First-principles data

Compound & Symmetry & Functional & Mean Bader basin volume (Ta) [Å³] & Mean Bader basin volume (Nb) [Å³] & Mean Bader basin volume (W) [Å³] \\
\hline
WNb$_4$Ta$_3$ & P4/mmm & DFT-r2SCAN & 18.3 & 16.4 & 20.9 \\